Simulation summary

Within PET-OMat-S (machine-learned potential), HfZrCo2Ni2Zn2 [P-4m2] is found to have an alloy formation enthalpy from the F-43m parent compounds ZrCoNiZn and HfCoNiZn of 0.373 meV per atom.